Calculated properties

crystal & case & functional & remark & result \\
\hline
Al(111)/Al$_{0.67}$Sc$_{0.33}$N(0001)/W(110) capacitor, listed top to bottom, with wurtzite Al$_{0.67}$Sc$_{0.33}$N, short-circuited & 8 cation planes thick, ordered alloy with zigzag chains of the rarer cation, bcc W and fcc Al strained to fit the film, abrupt single-domain model, polarized toward the top interface & r2SCAN+rVV10 & not checked against measurements & polarization along the film normal for the mid-film geometry at zero electric field, with respect to the layered hexagonal structure 107.0 μC cm⁻²; D (mid-film) 107.6 μC cm⁻²; relative change in out-of-plane lattice spacing from bulk to film center at the same in-plane lattice 0.1 %; bulk value of the average out-of-plane cation–anion polar shift 0.50 Å \\
short-circuited W(110)/Pca2_1-ZrO$_2$(001)/W(110) heterostructure & 8 cation planes thick, bcc W strained to fit the film, abrupt single-domain model, polarization counted from cubic fluorite, with 1/2 O added and 1/2 H added for each outermost cation at its top interface, polarized away from the top interface & r2SCAN+rVV10 & not checked against measurements & zero-field OOP polarization of the mid-film geometry (ref. cubic fluorite) 59.0 μC cm⁻²; D (mid-film) 60.2 μC cm⁻²; relative change in out-of-plane lattice spacing from bulk to film center at the same in-plane lattice -0.3 %; bulk value of the average out-of-plane cation–anion polar shift 0.29 Å \\
shorted capacitor of wurtzite Al0.67Sc0.33N (0001) on Pt(111) and under Nb-ended NbN(111) & 8 cation planes thick, ordered alloy with zigzag chains of the rarer cation, fcc Pt and rock-salt NbN strained to fit the film, abrupt single-domain model, polarized away from the top interface & r2SCAN+rVV10 & not checked against measurements; the top electrode is strained by up to 5.0% & polarization along the film normal for the mid-film geometry at zero electric field, with respect to the layered hexagonal structure 111.2 μC cm⁻²; D (mid-film) 114.1 μC cm⁻²; relative change in out-of-plane lattice spacing from bulk to film center at the same in-plane lattice 0.5 % \\
a shorted capacitor of polar (Pca21) Hf0.5Zr0.5O2 (001) between Mo(110) electrodes & 8 cation planes thick, ordered alloy, bcc Mo strained to fit the film, single domain, polarization counted from cubic fluorite, with Sn in place of all the outermost cations at its top interface, polarized toward the top interface & r2SCAN+rVV10 & not checked against measurements; an interface reacted & zero-field OOP polarization of the mid-film geometry (ref. cubic fluorite) 55.7 μC cm⁻²; D (mid-film) 55.8 μC cm⁻²; relative change in out-of-plane lattice spacing from bulk to film center at the same in-plane lattice -0.2 % \\